[PET-OMat-S (machine-learned potential)] Bi2PbTe4 in No. 160, neutral bismuth on the lead site, relative to the pure elements, supercell of 28 atoms (remark: doubtful: it includes the strain energy of another functional's geometry): formation enthalpy = 0.30 eV
[MACE-MPA-0+D3(BJ) (machine-learned potential)] ZnMgO2 in No. 166, neutral lithium at an interstitial site, 28-atom supercell under -1.6% (0001) biaxial strain ({111} of the parent cubic lattice), pure-element chemical potentials: formation enthalpy = 1.58 eV
[r²SCAN] Mo2W3Si10 in No. 12, neutral molybdenum vacancy defect, relative to the pure elements, supercell of 30 atoms: formation enthalpy = 3.90 eV
[LDA] alpha-trisilicon tetranitride, neutral nitrogen vacancy defect (site 4 of 4), nitrogen-rich, 28 atoms/cell (remark: doubtful: it includes the strain energy of another functional's geometry): formation enthalpy = 6.60 eV
[LDA] CsO2 in I4/mmm, neutral Cs vacancy, under -2% of biaxial strain in the (001) plane, 24-atom cell, Cs-rich (remark: doubtful: it includes the strain energy of another functional's geometry): formation enthalpy = 3.90 eV
[SevenNet-0 (machine-learned potential)] Al3GaO6 in No. 146, neutral gallium vacancy defect, relative to the pure elements, supercell of 40 atoms: formation enthalpy = 8.11 eV
[PBE+D3(BJ)] MoNbSSe3 in No. 156, neutral selenium on the sulfur site, relative to the pure elements, supercell of 24 atoms: formation enthalpy = 0.51 eV
[PBEsol] SiO2 (silicon(IV) oxide) in No. 119, neutral oxygen vacancy defect (site 1 of 3), oxygen-rich, 30 atoms/cell: formation enthalpy = 5.70 eV